Simulation summary

The Va<sub>B</sub>–H<sub>i</sub> pair in cubic boron nitride (charge -1, spin 1/2, about Cs symmetry, nucleus: B with 4 N at 1.53 to 1.58 Å, 1.53 Å from the atom with the most spin, mean of 2 alike) was studied in DFT-HSE06 (remark: in a test radical the isotropic part was over 25% off the all-electron value), where its boron-11 hyperfine tensor eigenvalue closest to zero equals -12.4 MHz, its intermediate-magnitude principal value of A(¹¹B) equals -20.8 MHz, its largest-magnitude principal value of the ¹¹B hyperfine tensor equals -21.6 MHz and its part of the ¹¹B hyperfine constant a<sub>iso</sub> due to core-electron spin polarization equals 1.86 MHz. Within DFT-HSE06, the B<sub>Al</sub>–Hf<sub>Al</sub> pair in wurtzite aluminum nitride (P6<sub>3</sub>mc, No. 186) (charge 0, spin 1/2, about C1 symmetry, nucleus: B with 4 N at 1.58 to 1.71 Å, part of the defect, 3.16 Å from the atom with the most spin) (remark: in a test radical the isotropic part was over 25% off the all-electron value) is found to have a boron-11 hyperfine tensor eigenvalue closest to zero of 51.6 MHz, an intermediate-magnitude principal value of A(¹¹B) of 51.7 MHz, a largest-magnitude principal value of the ¹¹B hyperfine tensor of 60.2 MHz and a part of the ¹¹B hyperfine constant a<sub>iso</sub> due to core-electron spin polarization of -1.91 MHz. The B<sub>Si</sub>–H<sub>i</sub> pair in zircon-type hafnium orthosilicate (charge +1, spin 1/2, about C1 symmetry, nucleus: B with 4 O at 1.41 to 1.58 Å, part of the defect, 1.55 Å from the atom with the most spin) was studied in DFT-HSE06 (remark: in a test radical the isotropic part was over 25% off the all-electron value), where its boron-11 hyperfine tensor eigenvalue closest to zero equals -12.5 MHz, its intermediate-magnitude principal value of A(¹¹B) equals -21.7 MHz, its largest-magnitude principal value of the ¹¹B hyperfine tensor equals -23.5 MHz and its part of the ¹¹B hyperfine constant a<sub>iso</sub> due to core-electron spin polarization equals 1.92 MHz. The Al<sub>Si</sub>–B<sub>Si</sub> pair in sinoite (disilicon dinitride oxide) (charge +1, spin 3/2, about C1 symmetry, nucleus: B with 1 O at 1.43 Å and 3 N at 1.54 to 1.66 Å, part of the defect, 1.59 Å from the atom with the most spin) was studied in DFT-HSE06 (remark: in a test radical the isotropic part was over 25% off the all-electron value), where its boron-11 hyperfine tensor eigenvalue closest to zero equals -10.2 MHz, its intermediate-magnitude principal value of A(¹¹B) equals -11.5 MHz, its largest-magnitude principal value of the ¹¹B hyperfine tensor equals -12.6 MHz and its part of the ¹¹B hyperfine constant a<sub>iso</sub> due to core-electron spin polarization equals 1.22 MHz. The B<sub>Ga</sub>–In<sub>Ga</sub> pair in wurtzite gallium(III) nitride (P6<sub>3</sub>mc, No. 186) (charge +1, spin 1/2, about C1 symmetry, nucleus: B with 3 N at 1.51 to 1.54 Å, part of the defect, 2.78 Å from the atom with the most spin) was studied in DFT-HSE06 (remark: in a test radical the isotropic part was over 25% off the all-electron value), where its boron-11 hyperfine tensor eigenvalue closest to zero equals -0.75 MHz, its intermediate-magnitude principal value of A(¹¹B) equals -0.77 MHz, its largest-magnitude principal value of the ¹¹B hyperfine tensor equals 1.27 MHz and its part of the ¹¹B hyperfine constant a<sub>iso</sub> due to core-electron spin polarization equals 0.85 MHz.